Computed values

low-density non-crystalline InGaZnO4 (mass density 5.24 g/cm³), O atom (bonded to 1 In and 2 Ga; 3.45 Å from the defect) at an O vacancy (charge 0; the missing O was bonded to 1 In and 2 Zn; nearest metals Zn at 1.6 Å, In at 1.8 Å, Zn at 2.1 Å, Zn at 3.8 Å and In at 4.0 Å); r2SCAN (remark: such values missed their lab check; a learned potential made the glass); C_Q (e²qQ/h) of ¹⁷O: -5.27 MHz; quadrupolar asymmetry: 0.39